formula; space group; method; result
PtCoAl₂; Fm-3m; DFT (LDA); V/N 12.6 Å³/atom
NbWS3Te; Pmm2; DFT (LDA); density of electronic states g(E) within roughly 0.4 eV on either side of the Fermi level 0.452 states/eV per atom